Simulation summary

We ran DFT (r2SCAN) on an O atom (bonded to 1 In, 1 Ga and 2 Zn; 3.78 Å from the defect) at interstitial H (charge -1; as a hydroxyl; nearest metals Zn at 2.3 Å, Zn at 2.6 Å, Zn at 2.6 Å, In at 2.7 Å and Zn at 2.9 Å) in non-crystalline InGaZnO4 formed by cooling at 3 kelvin per picosecond (remark: not checked against measurements; a learned potential made the glass; metals trap two of the electrons, and in HSE06 such forms are almost never as stable as charge +1; includes a lasting rearrangement of the glass; without the cell's charged background, about 0.2 eV higher per unit of positive charge; with the core hole its sign may differ) and found that its initial-state O 1s core-level shift (CLS) from the mean O binding energy in the defect-free film is -0.05 eV and its initial-state O 1s core-level shift (CLS) from the same atom's binding energy in the pristine structure is -0.03 eV.
When an O atom (bonded to 2 In and 1 Ga; 3.78 Å from the defect) at interstitial H (charge +1; as a hydroxyl; nearest metals In at 2.7 Å, In at 2.7 Å, In at 2.8 Å, In at 3.0 Å and In at 3.1 Å) in a-In–Ga–Zn–O with cation ratio In:Ga:Zn = 4:1:1 is calculated with DFT (r2SCAN) (remark: not checked against measurements; a learned potential made the glass; the structure isn't a minimum in HSE06; includes a lasting rearrangement of the glass; without the cell's charged background, about 0.2 eV higher per unit of positive charge; with the core hole its sign may differ), the initial-state O 1s core-level shift (CLS) from the mean O binding energy in the defect-free film is 0.33 eV and the initial-state O 1s core-level shift (CLS) from the same atom's binding energy in the pristine structure is 0.07 eV.